DFT results

[r2SCAN] β-ZrSi (space group Cmcm), (111) surface: DFT-r2SCAN adsorption energy of atomic fluorine = -1.70 eV
[r2SCAN] MoN2 (space group P6_3/mmc, No. 194), (0001) surface plane, slab: large: DFT-r2SCAN adsorption energy of atomic fluorine = 1.18 eV
[r2SCAN] CuTi6N3S6 (space group P-31m), (0001) surface, slab: large: DFT-r2SCAN adsorption energy of atomic fluorine = 0.09 eV
[r2SCAN] CoIr2 (space group P6_3/mmc, No. 194), (0001) surface plane, slab: large: DFT-r2SCAN adsorption energy of atomic fluorine = 0.50 eV
[r2SCAN] FeRuRhGe (space group F-43m, No. 216), (110) surface plane, slab: large: DFT-r2SCAN adsorption energy of atomic fluorine = -0.75 eV
[r2SCAN] Ti5Si4 (space group P41212), (110) surface: DFT-r2SCAN adsorption energy of atomic fluorine = -2.63 eV
[r2SCAN] FeNiP (space group P-62m, No. 189), (11-21) surface plane, slab: large: DFT-r2SCAN adsorption energy of atomic fluorine = -0.63 eV
[r2SCAN] Ti5V7Ge8C8 (space group P-3m1, No. 164), (0001) surface plane, slab: large: DFT-r2SCAN adsorption energy of atomic fluorine = -0.58 eV
[r2SCAN] L12 NiPt3 (space group Pm-3m, No. 221), (111) surface plane, slab: large: DFT-r2SCAN adsorption energy of atomic fluorine = 0.20 eV
[r2SCAN] Ta8Pt2C7 (space group R-3m), (0001) surface: DFT-r2SCAN adsorption energy of atomic fluorine = 0.13 eV
[r2SCAN] Mo2Pd (space group C2/m, No. 12), (001) surface plane: DFT-r2SCAN adsorption energy of atomic fluorine = -0.06 eV
[r2SCAN] Ta4Co3Au2 (space group I4/mmm, No. 139), (110) surface plane, slab: large: DFT-r2SCAN adsorption energy of atomic fluorine = -2.07 eV
[r2SCAN] L12 ZrPt3 (space group Pm-3m), (111) surface, slab: large: DFT-r2SCAN adsorption energy of atomic fluorine = -1.36 eV
[r2SCAN] Nb13O33 (space group C2), (110) surface, slab: large: DFT-r2SCAN adsorption energy of atomic fluorine = 0.69 eV
[r2SCAN] CoPd2Sn3Te3 (space group Pca2_1, No. 29), (001) surface plane, slab: large: DFT-r2SCAN adsorption energy of atomic fluorine = -0.32 eV
[r2SCAN] Hf3Ti4Nb9Ge8C12 (space group R3m, No. 160), (0001) surface plane, slab: large: DFT-r2SCAN adsorption energy of atomic fluorine = -0.70 eV